Simulation summary

a-SiYAlON (21.7 at.% Si, 11.1 at.% Y, 6.7 at.% Al, 41.1 at.% O and 19.4 at.% N) by r²SCAN with HSE06's shift (remark: a learned potential made the glass) -> calculated Tauc band gap 4.92 eV, refractive index n at λ = 633 nm 1.846
amorphous titanium lanthanum zirconium oxide (La/(Ti+La+Zr) = 0.32, Zr/(Ti+La+Zr) = 0.31) by r²SCAN with HSE06's shift (remark: a learned potential made the glass) -> calculated Tauc band gap 4.61 eV, refractive index n at λ = 633 nm 2.181
amorphous Al44Y23Hf19Si14 oxynitride with 8% N by r²SCAN+rVV10 (remark: a learned potential made the glass) -> density 4.943 g cm⁻³, elastic modulus 131 GPa, average coordination number of the cations 5.16, bond length (mean) 2.010 angstrom, energy of formation -3.27 eV atom⁻¹
amorphous tin aluminum oxide (Al/(Sn+Al) = 0.27) by r²SCAN+rVV10 (remark: a learned potential made the glass) -> density 5.920 g cm⁻³, elastic modulus 139 GPa, average coordination number of the cations 5.57, bond length (mean) 2.011 angstrom, energy of formation -2.08 eV atom⁻¹
amorphous Si44H38B18 at 1.761 g/cm³ by r²SCAN with HSE06's shift (remark: a learned potential made the glass; this method failed a lab check: refractive index) -> refractive index n at λ = 633 nm 3.056
amorphous Zr60Hf40 oxynitride with 22% N by r²SCAN with HSE06's shift (remark: a learned potential made the glass) -> calculated Tauc band gap 3.61 eV, refractive index n at λ = 633 nm 2.362
a-SiAlMgBON (26.1 at.% Si, 6.4 at.% Al, 5.6 at.% Mg, 4.7 at.% B, 22.3 at.% O and 34.9 at.% N) by DFT-r2SCAN (remark: a learned potential made the glass) -> zero-frequency dielectric constant 7.31
amorphous As30Ge11Te43S16 by r²SCAN with HSE06's shift (remark: a learned potential made the glass; this method failed a lab check: Tauc gap, between like materials) -> calculated Tauc band gap 0.876 eV
a-Ge–As–Te–Se (14 at.% Ge, 14 at.% As, 14 at.% Te and 58 at.% Se) by DFT-r2SCAN (remark: a learned potential made the glass) -> zero-frequency dielectric constant 10.4
amorphous As17Ge6Se64.7S12.3 by a learned potential -> density 3.888 g cm⁻³, atomic density (N) 32.46 atoms/nm³, average coordination number 2.295
amorphous tantalum titanium niobium tellurium oxide (Ti/(Ta+Ti+Nb+Te) = 0.22, Te/(Ta+Ti+Nb+Te) = 0.19, Nb/(Ta+Ti+Nb+Te) = 0.06) by DFT-r2SCAN (remark: a learned potential made the glass) -> zero-frequency dielectric constant 20.4
amorphous Ta62Ba30Sr8 oxide by r²SCAN+rVV10 (remark: a learned potential made the glass) -> density 6.818 g cm⁻³, elastic modulus 62.4 GPa, average coordination number of the cations 6.38, bond length (mean) 2.334 angstrom, energy of formation -3.20 eV atom⁻¹
amorphous indium gallium zinc tin oxide (Ga/(In+Ga+Zn+Sn) = 0.29, Zn/(In+Ga+Zn+Sn) = 0.29, Sn/(In+Ga+Zn+Sn) = 0.11) by r²SCAN+rVV10 (remark: a learned potential made the glass) -> density 6.071 g cm⁻³, elastic modulus 108 GPa, average coordination number of the cations 5.01, bond length (mean) 2.037 angstrom, energy of formation -1.79 eV atom⁻¹
amorphous Hf48Ba40Ti12 oxide by r²SCAN with HSE06's shift (remark: a learned potential made the glass) -> calculated Tauc band gap 4.74 eV, refractive index n at λ = 633 nm 1.951
Fe–W–B metallic glass (56 at.% Fe, 14 at.% W and 30 at.% B) by DFT-r2SCAN (remark: a learned potential made the glass) -> density 9.560 g cm⁻³, average coordination number 11.8, bond length (mean) 2.459 angstrom, energy of formation 0.0397 eV atom⁻¹
amorphous Zr56Ti44 oxide by DFT-r2SCAN (remark: a learned potential made the glass) -> zero-frequency dielectric constant 25.7
a-SiAlBON (26.3 at.% Si, 8.8 at.% Al, 4.8 at.% B, 34.9 at.% O and 25.3 at.% N) by r²SCAN with HSE06's shift (remark: a learned potential made the glass) -> calculated Tauc band gap 5.28 eV, refractive index n at λ = 633 nm 1.714
amorphous Fe71B29 by DFT-r2SCAN (remark: a learned potential made the glass) -> density 7.178 g cm⁻³, average coordination number 12.0, bond length (mean) 2.415 angstrom, energy of formation -0.0230 eV atom⁻¹
Co–Al–Ga–Zr metallic glass (56 at.% Co, 19 at.% Al, 14 at.% Ga and 11 at.% Zr) by DFT-r2SCAN (remark: a learned potential made the glass) -> density 7.276 g cm⁻³, average coordination number 12.3, bond length (mean) 2.651 angstrom, energy of formation -0.164 eV atom⁻¹
amorphous C48H27B25 at 2.007 g/cm³ by r²SCAN+rVV10 (remark: a learned potential made the glass) -> elastic modulus 180 GPa, average coordination number 3.66, bond length (mean) 1.568 angstrom, energy of formation 0.248 eV atom⁻¹, hydrostatic stress (compression positive) 4.2 GPa
a-SiN (atomic ratio Si:N = 83:17, density 2.395 g/cm³) by r²SCAN+rVV10 (remark: a learned potential made the glass) -> elastic modulus 128 GPa, average coordination number 3.82, bond length (mean) 2.209 angstrom, energy of formation -0.0511 eV atom⁻¹, hydrostatic stress (compression positive) -1.6 GPa
amorphous Ga/In-doped SnO2 (13 cation % Ga and 8 cation % In) by DFT-r2SCAN (remark: a learned potential made the glass) -> zero-frequency dielectric constant 15.0
amorphous hafnium aluminum oxide (Al/(Hf+Al) = 0.08) by r²SCAN with HSE06's shift (remark: a learned potential made the glass) -> calculated Tauc band gap 5.51 eV, refractive index n at λ = 633 nm 2.074
amorphous silicon hafnium zirconium tantalum oxide (Hf/(Si+Hf+Zr+Ta) = 0.19, Zr/(Si+Hf+Zr+Ta) = 0.18, Ta/(Si+Hf+Zr+Ta) = 0.13) by DFT-r2SCAN (remark: a learned potential made the glass) -> zero-frequency dielectric constant 9.22
amorphous aluminum magnesium germanium silicon oxide (Mg/(Al+Mg+Ge+Si) = 0.17, Ge/(Al+Mg+Ge+Si) = 0.14, Si/(Al+Mg+Ge+Si) = 0.08) by DFT-r2SCAN (remark: a learned potential made the glass) -> zero-frequency dielectric constant 8.49
amorphous Sb7Se93 by r²SCAN+rVV10 (remark: a learned potential made the glass) -> density 4.345 g cm⁻³, elastic modulus 11.9 GPa, average coordination number 2.09, bond length (mean) 2.418 angstrom, energy of formation 0.0575 eV atom⁻¹
amorphous Ge15Te72Se13 by r²SCAN with HSE06's shift (remark: a learned potential made the glass; this method failed a lab check: Tauc gap, between like materials) -> calculated Tauc band gap 0.674 eV
amorphous Hf62Y20Mg18 oxynitride with 30% N by r²SCAN with HSE06's shift (remark: a learned potential made the glass) -> calculated Tauc band gap 3.81 eV, refractive index n at λ = 633 nm 2.225
amorphous indium magnesium gallium tin oxide (Mg/(In+Mg+Ga+Sn) = 0.22, Ga/(In+Mg+Ga+Sn) = 0.1, Sn/(In+Mg+Ga+Sn) = 0.1) by r²SCAN+rVV10 (remark: a learned potential made the glass) -> density 6.070 g cm⁻³, elastic modulus 115 GPa, average coordination number of the cations 5.37, bond length (mean) 2.104 angstrom, energy of formation -1.99 eV atom⁻¹
a-Ge–Si–Sb–Te (10 at.% Ge, 22 at.% Si, 10 at.% Sb and 58 at.% Te) by DFT-r2SCAN (remark: a learned potential made the glass) -> zero-frequency dielectric constant 18.3
a-Ga–Ge–Se (17 at.% Ga, 28 at.% Ge and 55 at.% Se) by DFT-r2SCAN (remark: a learned potential made the glass) -> zero-frequency dielectric constant 16.5
amorphous Hf58Al22Zr20 oxide by r²SCAN with HSE06's shift (remark: a learned potential made the glass) -> calculated Tauc band gap 5.43 eV, refractive index n at λ = 633 nm 2.048